wurtzite GaN (P63mc), As on N's site next to P on N's site, charge +1, spin 1/2, about C1 symmetry, nucleus: Ga with 2 N at 1.87 Å, 1 P at 2.23 Å and 1 As at 2.30 Å, 2.3 Å from the atom with the most spin by r²SCAN on HSE06 geometries (remark: the sign means little, as η is near 1) => CQ(⁶⁹Ga) 35.1 MHz